Experiment gives Be2C (cubic, Fm-3m) at ambient pressure a thermal conductivity of 21 W/(m K) (293 K). PBEsol gives Be2C in Fm-3m (at 15 GPa) a lowest zone-center optical phonon frequency (negative if imaginary) of 734.8 1/cm, a mean κ_lat (T = 300 K) of 159.0 W/m-K and a directionally averaged lattice thermal conductivity at room temperature without isotope scattering of 161.7 W/m-K.